First-principles data

* SnSe2(0001) (P-3m1) covered by TiO2(110) (P4_2/mnm): r²SCAN+rVV10 with HSE06 band edges valence offset (film less substrate) -1.78 eV, conduction offset (film less substrate) 0.330 eV
* RuP2(101) (Pnnm) covered by FeP2(101) (Pnnm): r²SCAN+rVV10 with HSE06 band edges valence offset (film less substrate) -0.452 eV, conduction offset (film less substrate) 0.116 eV
* Pnma Cs2S(100) on P63mc ZnO(11-20): r²SCAN+rVV10 with HSE06 band edges valence offset (film less substrate) 1.77 eV, conduction offset (film less substrate) 2.47 eV
* SrO(100) (Fm-3m) covered by ZnSiN2(010) (Pna2_1): r²SCAN+rVV10 with HSE06 band edges valence offset (film less substrate) 1.90 eV, conduction offset (film less substrate) 2.00 eV
* C2/m As2Te3(001) on Pm-3m CsCl(110): r²SCAN+rVV10 with HSE06 band edges valence offset (film less substrate) 2.06 eV, conduction offset (film less substrate) -3.86 eV
* Cs2GeF6(111) (Fm-3m) covered by ZnO(10-10) (P6_3mc): r²SCAN+rVV10 with HSE06 band edges valence offset (film less substrate) 4.35 eV, conduction offset (film less substrate) -1.92 eV
* AgInSe2(101) (I-42d) covered by CaSe(100) (Fm-3m): r²SCAN+rVV10 with HSE06 band edges valence offset (film less substrate) -0.0924 eV, conduction offset (film less substrate) 1.87 eV
* CuInSe2(110) (I-42d) covered by Cs2PtCl6(110) (Fm-3m): r²SCAN+rVV10 with HSE06 band edges valence offset (film less substrate) -2.09 eV, conduction offset (film less substrate) 0.319 eV